Q: What does r2SCAN+rVV10 give for Pr2BiN (P4/nmm)?
A: The interband ε2 (0.5 eV) is 11, the interband ε2 (0.75 eV) is 9.4, the interband ε2 (1 eV) is 9.4, the interband ε2 (1.25 eV) is 8.9, the interband ε2 (1.5 eV) is 8.3 and the interband ε2 (2 eV) is 9.4.

Task: estimate the r2SCAN result for Y2Co2Sn2C (C2/m).
Answer: elastic constant (C46) 2.0 GPa

Q: What does HSE06 give for Mg2PtGaO6 (R3)?
A: The theoretical least direct gap is 0.59 eV.

Q: What does r2SCAN give for NbW$_{2}$Fe$_{9}$ (No. 166)?
A: The site moments (Nb) is -0.58 μB and the site moments (W) is -0.08 μB.

Task: estimate the r2SCAN result for GaTiV$_{3}$Se$_{8}$ (No. 160).
Answer: nearest neighbours (Ga–Se) 2.42 Å, nearest neighbours (Ti–Se) 2.45 Å and nearest neighbours (V–Se) 2.45 Å

Q: What does r2SCAN give for Ti$_{4}$SnPN$_{2}$ (No. 187)?
A: The nearest neighbours (Ti–N) is 2.10 Å, the nearest neighbours (Ti–P) is 2.49 Å and the nearest neighbours (Ti–Sn) is 2.93 Å.

Task: estimate the r2SCAN+rVV10 shifted to the HSE06 gap result for Cu2MnSnTeSe3 (Cm).
Answer: refractive index at long wavelengths 3.23, electronic permittivity 10.4, refractive index at 589 nm 3.08, birefringence at long wavelengths 0.244, birefringence at 589 nm 0.585 and onset of direct absorption at 1 per μm 0.86 eV

Q: What does r2SCAN give for SrAcCuO4 (Cmcm)?
A: The theoretical least direct gap is 0.65 eV and the theoretical band gap with spin-orbit coupling is 0.65 eV.

Task: estimate the r2SCAN result for Mg2Al3 (R-3m).
Answer: unscreened plasma energy of free electrons 8.94 eV, least unscreened plasma energy over polarisations 8.79 eV, lowest plasmon 13.78 eV, plasmonic quality −ε1/ε2 at 633 nm 2.0, sunlight absorbed by an opaque piece 10 % and daylight through a 10 nm film 12 %

Q: What does r2SCAN give for Sr$_{2}$NiPd$_{4}$As$_{3}$ (No. 115)?
A: The mean Bader charge (Sr) is 1.42 e, the mean Bader charge (Ni) is 0.07 e, the mean Bader charge (Pd) is -0.43 e and the mean Bader charge (As) is -0.40 e.

Task: estimate the r2SCAN+U+rVV10 result for NaCo₂(SO₃)₂(OH)·H₂O (P1̄, No. 2).
Answer: formation energy -1.4 eV per atom

Task: estimate the r2SCAN result for Pd$_{9}$Cu$_{2}$In (No. 123).
Answer: permittivity at 633 nm (ε1) -13 and permittivity at 633 nm (ε2) 18

Q: What does r2SCAN+U give for BaUCl6 (R-3)?
A: The energy above hull is 34 meV/atom and the density is 3.59 g/cm³.

Task: estimate the r2SCAN result for PtZn$_{2}$ (No. 63).
Answer: interband ε2 (0.5 eV) 17, interband ε2 (0.75 eV) 29, interband ε2 (1 eV) 37, interband ε2 (1.25 eV) 26, interband ε2 (1.5 eV) 17 and interband ε2 (2 eV) 11

Q: What does r2SCAN give for K$_{2}$AuH$_{3}$ (No. 15)?
A: The energy above hull is 36 meV/atom, the cohesive energy is 2.29 eV/atom, the density is 3.86 g/cm³ and the formation energy with spin-orbit coupling is -0.268 eV/atom.

Q: What does r2SCAN give for Mg$_{9}$Ge$_{5}$ (No. 148)?
A: The electron mass (in the ab plane) is 0.24 m_e and the electron mass (along c) is 0.22 m_e.

Task: estimate the r2SCAN result for Y$_{8}$RhAu$_{2}$ (No. 12).
Answer: plasma frequency 1.87 eV, rms Fermi velocity 2.42 ×10⁵ m/s, resistivity times mean free path 35.9 ×10⁻¹⁶ Ω m², lowest plasma frequency 1.72 eV, highest plasma frequency 2.04 eV and resistivity times mean free path along best axis 32.0 ×10⁻¹⁶ Ω m²

Task: estimate the HSE06 result for Tl$_{2}$RhF$_{5}$ (No. 15).
Answer: theoretical least direct gap 2.94 eV, theoretical band gap with spin-orbit coupling 2.93 eV and theoretical least direct gap with spin-orbit coupling 2.93 eV

Task: estimate the r2SCAN result for Pd4Ag3 (I4/mmm).
Answer: bulk modulus 145 GPa

Q: What does r2SCAN give for CaAg$_{2}$P$_{2}$ (No. 139)?
A: The absorption of a small sphere in water (400 to 700 nm) is 11 μm²/μm³ and the absorption of a small sphere in water (700 to 1350 nm) is 6.8 μm²/μm³.

Q: What does r2SCAN+rVV10 give for AgCrO4 (C2/m)?
A: The field gradient Vzz (Ag) is -11.8 ×10²¹ V/m², the field gradient's asymmetry (Ag) is 0.61, the field gradient Vzz (Cr) is 1.04 ×10²¹ V/m², the field gradient's asymmetry (Cr) is 0.29, the quadrupole coupling size (Cr) is 3.78 MHz and the highest NQR line (Cr) is 1.92 MHz.

Q: What does r2SCAN give for Y$_{2}$Ti$_{2}$O$_{5}$Se$_{2}$ (No. 139)?
A: The shear modulus is 53.0 GPa, the Young's modulus is 130 GPa, the Poisson ratio is 0.22, the density is 4.88 g/cm³, the hydrostatic bulk modulus is 57.5 GPa and the universal anisotropy index is 3.2.

Q: What does r2SCAN+rVV10 give for K$_{2}$AgSnCl$_{8}$ (No. 2)?
A: The electrons per atom (filled shells, Sn 5p) is 1.8, the electrons per atom (filled shells, Cl 3p) is 5.5 and the band centre from the valence band top (filled shells, Cl 3p) is -2.05 eV.

Task: estimate the r2SCAN result for Zr$_{10}$Ga$_{6}$N (No. 162).
Answer: states at the Fermi level 0.87 per eV per atom